First-principles data

| crystal | space group | theory | total magnetic moment per atom [μ_B/atom] |
|---|---|---|---|
| Fe<sub>4</sub>OF<sub>6</sub> | C2/c | r2SCAN+U | 0.00 |
| Ce4NpS10 | I4/m | DFT-r2SCAN | 0.00 |
| intermetallic CaY<sub>2</sub>Zn | P4/mmm | DFT-r2SCAN | 0.00 |
| intermetallic Y<sub>3</sub>Sc | Cmcm | DFT-r2SCAN | 0.69 |
| CuRhTeO<sub>6</sub> | P-31c | DFT-r2SCAN | 0.22 |
| La6RhSb2 | P-62m | r2SCAN+rVV10 | 0.17 |
| vanadium ruthenium silicide V<sub>3</sub>Ru<sub>4</sub>Si | R-3m | DFT-r2SCAN | 0.21 |
| barium cerium manganese sulfide Ba<sub>3</sub>CeMnS<sub>6</sub> | R-3c | r2SCAN+rVV10 | 0.45 |
| Hf<sub>2</sub>Fe<sub>2</sub>Si<sub>2</sub>C | C2/m | DFT-r2SCAN | 0.00 |
| KUS2 | R-3m | r2SCAN+rVV10 | 0.75 |
| lithium copper fluoride Li<sub>3</sub>CuF<sub>6</sub> | Pna2<sub>1</sub> | DFT-r2SCAN | 0.20 |
| Cu(BF4)F | C2/c | DFT-r2SCAN | 0.00 |
| intermetallic Ta<sub>5</sub>VPt<sub>2</sub> | P-4m2 | DFT-r2SCAN | 0.13 |
| cesium manganese rhodium arsenide CsMnRhAs<sub>2</sub> | I-4m2 | DFT-r2SCAN | 0.39 |
| yttrium iron telluride Y<sub>5</sub>Fe<sub>2</sub>Te<sub>2</sub> | Cmcm | r2SCAN+rVV10 | 0.00 |
| Li<sub>3</sub>MnSb<sub>4</sub>O<sub>12</sub> | P1 | r2SCAN+U | 0.00 |
| intermetallic Cr<sub>2</sub>NiRh<sub>2</sub> | C2/m | DFT-r2SCAN | 0.00 |
| potassium scandium chromium bromide KScCrBr<sub>6</sub> | C2/c | r2SCAN+U+rVV10 | 0.44 |
| CsCd2MnI8 | P-1 | r2SCAN+U+rVV10 | 0.33 |
| plutonium fluoride PuF<sub>5</sub> | I4/m | r2SCAN+rVV10 | 0.00 |
| cubic Sr<sub>2</sub>NiWO<sub>6</sub> | Fm-3m | r2SCAN+U | 0.00 |
| intermetallic Zr<sub>4</sub>Mn | I4/m | DFT-r2SCAN | 0.00 |
| cesium barium plutonium oxide CsBa<sub>2</sub>PuO<sub>6</sub> | P2<sub>1</sub>/c | r2SCAN+U | 0.10 |
| copper gallium chromium oxide CuGaCrO<sub>4</sub> | P4<sub>1</sub>22 | r2SCAN+U | 0.00 |
| lutetium rhenium oxide Lu<sub>5</sub>Re<sub>2</sub>O<sub>12</sub> | C2/m | DFT-r2SCAN | 0.00 |
| cesium zinc neptunium fluoride Cs<sub>2</sub>Zn<sub>3</sub>NpF<sub>12</sub> | R-3m | DFT-r2SCAN | 0.17 |
| strontium cerium indium chloride SrCeInCl<sub>6</sub> | P-31c | r2SCAN+U | 0.11 |
| francium potassium manganese chloride FrKMnCl<sub>4</sub> | P2<sub>1</sub>/m | r2SCAN+U+rVV10 | 0.00 |
| Co<sub>2</sub>Ti<sub>3</sub>Nb(PO<sub>4</sub>)<sub>6</sub> | R3 | r2SCAN+U | 0.00 |
| K<sub>2</sub>PuO<sub>2</sub>Cl<sub>4</sub> | C2/m | r2SCAN+U | 0.22 |
| intermetallic Y<sub>5</sub>AgIn<sub>4</sub> | P4/mmm | DFT-r2SCAN | 0.02 |
| Ba3CaRe2O9 | P-3m1 | DFT-r2SCAN | 0.00 |